DFT results

compound & space group & functional & formation enthalpy [eV atom⁻¹] \\
\hline
PbS2 & Pa-3 & DFT-r2SCAN & -0.4 \\